Simulation summary

r²SCAN+rVV10 predicts that pyrochlore Hg<sub>2</sub>Nb<sub>2</sub>O<sub>7</sub> has a V/N of 13.0 Å^3/atom. r²SCAN predicts that WNiP<sub>2</sub> [P6<sub>3</sub>/mmc] has a V/N of 13.4 Å^3/atom. r²SCANh gives CaPdO<sub>2</sub> [I4<sub>1</sub>/amd] a V/N of 12.0 Å^3/atom. r²SCAN predicts that Hf7AgB12Bi [P3m1] has a V/N of 11.8 Å^3/atom. r²SCAN+rVV10 gives PbZrI6 [P-31c] a V/N of 41.8 Å^3/atom. HSE06+D3 predicts that Hg2SO3F4 [P21/c] has a V/N of 14.0 Å^3/atom. r²SCAN predicts that Pt<sub>50</sub>SnBi [R-3] has a V/N of 15.5 Å^3/atom. r²SCAN gives Ni<sub>21</sub>Cd<sub>5</sub>In<sub>9</sub>Sb<sub>7</sub> [P3] a V/N of 15.4 Å^3/atom. r²SCAN gives InCrO3 [R-3] a V/N of 11.2 Å^3/atom. r²SCAN+rVV10 gives Ge<sub>17</sub>Se<sub>2</sub> [P2<sub>1</sub>/m] a V/N of 23.1 Å^3/atom. r²SCAN gives CuHf<sub>4</sub>S<sub>8</sub> [P3m1] a V/N of 21.2 Å^3/atom. r²SCAN+rVV10 predicts that SrHg<sub>4</sub>TeS<sub>4</sub> [C2] has a V/N of 26.6 Å^3/atom.